First-principles data

According to HSE06 ΔSCF on r2SCAN+rVV10 geometries, a B atom (bonded to 3 F, and to O of the surface) of intact adsorbed BF3 on clean monoclinic ZrO$_2$($\bar{1}$11) slab (coverage 0.75 per nm²) (remark: its lab check passed, but had no case like this) has a B 1s binding energy (referenced to the vacuum level of the adsorbate-free surface, calibrated to one measured line) of 198.91 eV. According to r2SCAN ΔSCF on r2SCAN+rVV10 geometries, a B atom (in BCl2; bonded to 2 Cl, and to N of the surface) of reacted BCl3 (split into BCl2 (on N) and Cl (on Si)) on bare β-Si3N4(10-10) (coverage 0.76 per nm²) (remark: its lab check passed, but had no case like this; other products may be lower; less sure, as electrons probably drifted into a level that the hole pulls down) has a B 1s binding energy (referenced to the vacuum level of the adsorbate-free surface, calibrated to one measured line) of 197.72 eV. According to PBEsol ΔSCF on HSE06 geometries, an added B atom (bonded to 1 O at 1.37 Å and 2 N at 1.46 to 1.51 Å; 4.0 Å into the amorphous Si4O5N2 from the interface) at a Si dangling bond (backed by two N and one O) with B in place of the Si (charge 0; 4.0 Å into the amorphous Si4O5N2 from the interface) in a stack of Si$_4$O$_5$N$_2$/Si(001) stack (remark: atoms' shifts narrowly missed their lab check; one small model of the interface; a final state kept from drawing electrons into an empty level) has a B 1s peak position in binding energy (zero at the Si VBM, one-point experimental calibration) of 192.68 eV.